First-principles data

We ran r2SCAN meta-GGA on 119Sn Mössbauer spectroscopy of La2Ni2Sn (C2/c, No. 15) and found that its chemical isomer shift of tin relative to SnO2 or CaSnO3 is 1.69 mm/s, its ΔEQ(Sn) is -0.45 mm/s, its main component Vzz of the EFG tensor at Sn is 5.34 ×10²¹ V/m² and its asymmetry parameter of the electric field gradient at Sn is 0.34. When the 119Sn Mössbauer spectrum of In2SnBi3 (P21/m) is calculated with r2SCAN+rVV10, the chemical isomer shift of tin relative to SnO2 or CaSnO3 is 2.57 mm/s, the ΔEQ(Sn) is -0.77 mm/s, the main component Vzz of the EFG tensor at Sn is 8.57 ×10²¹ V/m² and the asymmetry parameter of the electric field gradient at Sn is 0.74. We ran r2SCAN meta-GGA on 119Sn Mössbauer spectroscopy of BaPt2InSn (P4/nmm, No. 129) and found that its chemical isomer shift of tin relative to SnO2 or CaSnO3 is 1.85 mm/s, its ΔEQ(Sn) is 0.63 mm/s, its main component Vzz of the EFG tensor at Sn is -7.64 ×10²¹ V/m² and its asymmetry parameter of the electric field gradient at Sn is 0.00. We ran r2SCAN meta-GGA on 119Sn Mössbauer spectroscopy of Ca2Au2Sn (P4/mbm, No. 127) and found that its chemical isomer shift of tin relative to SnO2 or CaSnO3 is 2.16 mm/s, its ΔEQ(Sn) is -0.44 mm/s, its main component Vzz of the EFG tensor at Sn is 5.33 ×10²¹ V/m² and its asymmetry parameter of the electric field gradient at Sn is 0.00. When the 119Sn Mössbauer spectrum of SrAuSn (P-6m2) is calculated with r2SCAN meta-GGA, the chemical isomer shift of tin relative to SnO2 or CaSnO3 is 1.98 mm/s, the ΔEQ(Sn) is -1.12 mm/s, the main component Vzz of the EFG tensor at Sn is 13.5 ×10²¹ V/m² and the asymmetry parameter of the electric field gradient at Sn is 0.00. We ran r2SCAN meta-GGA on 119Sn Mössbauer spectroscopy of CaIrInSn (Amm2, No. 38) and found that its chemical isomer shift of tin relative to SnO2 or CaSnO3 is 1.74 mm/s, its ΔEQ(Sn) is -1.07 mm/s, its main component Vzz of the EFG tensor at Sn is 12.7 ×10²¹ V/m² and its asymmetry parameter of the electric field gradient at Sn is 0.35. When 119Sn Mössbauer spectroscopy of RhInSn (I4/mmm, No. 139) is calculated with r2SCAN meta-GGA, the chemical isomer shift of tin relative to SnO2 or CaSnO3 is 1.75 mm/s, the ΔEQ(Sn) is 0.55 mm/s, the main component Vzz of the EFG tensor at Sn is -6.66 ×10²¹ V/m² and the asymmetry parameter of the electric field gradient at Sn is 0.00. We ran r2SCAN+rVV10 on 119Sn Mössbauer spectroscopy of SnNb2Te4 (P2_1/c, No. 14) and found that its chemical isomer shift of tin relative to SnO2 or CaSnO3 is 2.02 mm/s, its ΔEQ(Sn) is 3.03 mm/s, its main component Vzz of the EFG tensor at Sn is -33.7 ×10²¹ V/m² and its asymmetry parameter of the electric field gradient at Sn is 0.72. We ran r2SCAN+rVV10 on the 119Sn Mössbauer spectrum of KTmSnCl6 (P312) and found that its chemical isomer shift of tin relative to SnO2 or CaSnO3 is 4.39 mm/s, its ΔEQ(Sn) is -0.17 mm/s, its main component Vzz of the EFG tensor at Sn is 2.03 ×10²¹ V/m² and its asymmetry parameter of the electric field gradient at Sn is 0.00. When 119Sn Mössbauer spectroscopy of SnTeI6 (C2/m, No. 12) is calculated with r2SCAN+rVV10, the chemical isomer shift of tin relative to SnO2 or CaSnO3 is 2.65 mm/s, the ΔEQ(Sn) is 1.30 mm/s, the main component Vzz of the EFG tensor at Sn is -15.6 ×10²¹ V/m² and the asymmetry parameter of the electric field gradient at Sn is 0.07. We ran r2SCAN+rVV10 on 119Sn Mössbauer spectroscopy of Rb2SnAsH (P2_1/m, No. 11) and found that its chemical isomer shift of tin relative to SnO2 or CaSnO3 is 2.18 mm/s, its ΔEQ(Sn) is 1.51 mm/s, its main component Vzz of the EFG tensor at Sn is -18.1 ×10²¹ V/m² and its asymmetry parameter of the electric field gradient at Sn is 0.16. When 119Sn Mössbauer spectroscopy of AuCu3-type YSn3 is calculated with r2SCAN meta-GGA, the chemical isomer shift of tin relative to SnO2 or CaSnO3 is 2.48 mm/s, the ΔEQ(Sn) is -1.31 mm/s, the main component Vzz of the EFG tensor at Sn is 15.8 ×10²¹ V/m² and the asymmetry parameter of the electric field gradient at Sn is 0.00. When 119Sn Mössbauer spectroscopy of Ca3Sn (P6_3/mmc, No. 194) is calculated with r2SCAN meta-GGA, the chemical isomer shift of tin relative to SnO2 or CaSnO3 is 1.73 mm/s, the ΔEQ(Sn) is 0.16 mm/s, the main component Vzz of the EFG tensor at Sn is -1.92 ×10²¹ V/m² and the asymmetry parameter of the electric field gradient at Sn is 0.00. When the 119Sn Mössbauer spectrum of Ba2Pt4Ga3Sn (P-4m2) is calculated with r2SCAN meta-GGA, the chemical isomer shift of tin relative to SnO2 or CaSnO3 is 1.85 mm/s, the ΔEQ(Sn) is 0.66 mm/s, the main component Vzz of the EFG tensor at Sn is -7.95 ×10²¹ V/m² and the asymmetry parameter of the electric field gradient at Sn is 0.00. When 119Sn Mössbauer spectroscopy of Ba3InSn2O9 (P-3m1, No. 164) is calculated with r2SCAN meta-GGA, the chemical isomer shift of tin relative to SnO2 or CaSnO3 is 0.05 mm/s, the ΔEQ(Sn) is -0.03 mm/s, the main component Vzz of the EFG tensor at Sn is 0.31 ×10²¹ V/m² and the asymmetry parameter of the electric field gradient at Sn is 0.00. We ran r2SCAN meta-GGA on the 119Sn Mössbauer spectrum of In2SnTeO8 (Cmmm) and found that its chemical isomer shift of tin relative to SnO2 or CaSnO3 is 0.19 mm/s, its ΔEQ(Sn) is 1.88 mm/s, its main component Vzz of the EFG tensor at Sn is -20.3 ×10²¹ V/m² and its asymmetry parameter of the electric field gradient at Sn is 0.85.